Simulation summary

KAlTe2 (space group I4/mcm, tetragonal) | DFT-r2SCAN | G-modulus: 13.9 GPa | modulus of elasticity in tension: 34.2 GPa
TlInS2 (thallium indium sulfide) (space group R-3m, rhombohedral) | DFT-r2SCAN | bulk modulus K: 54 GPa
rock-salt calcium monotelluride (space group Fm-3m, cubic) | AFQMC on cohesion (against r2SCAN) | AFQMC correction to E_coh: -0.11 eV atom⁻¹
Ag2BeSnTe4 (space group I-42m, tetragonal) | DFT-r2SCAN | total magnetic moment per atom: 0.00 μB/atom
blossite (copper divanadate) | DFT-r2SCAN | mass density: 4.03 g/cc | energy above the convex hull of competing phases: 8 meV atom⁻¹ | E_coh: 5.25 eV atom⁻¹ [measured: density = 3.969 g/cm³ (α, single crystal, measured density)]
AlSbO3(0001) (space group R-3, rhombohedral) | DFT-r2SCAN | E_surf: 0.02 J m-2
MnCr2O8 (space group P-3, trigonal) | r2SCAN+rVV10 (remark: the magnetic order is undecided) | total magnetic moment per atom: 0.27 μB/atom
ScAl3N4(010) (space group Cm, monoclinic) | DFT-r2SCAN | E_surf: 1.89 J m-2
NaCrSi2O6 (space group C2/c) | r2SCAN+U | mass density: 3.59 g/cc | energy above the convex hull of competing phases: -37 meV atom⁻¹ [measured: density = 3.605 g/cm³ (ureyite, X-ray density)]
Sc3WO7 (space group C2221, orthorhombic) | r2SCAN+U | total magnetic moment per atom: 0.00 μB/atom
Cr23C6-type Co23B6 | DFT-r2SCAN | mass density: 8.45 g/cc | energy above the convex hull of competing phases: 34 meV atom⁻¹ | E_coh: 5.11 eV atom⁻¹ | total DOS at the Fermi energy: 0.78 per eV per atom
Ba2Se3 (space group C2/m, monoclinic) | DFT-HSE06 | theoretical minimum direct band gap: 2.20 eV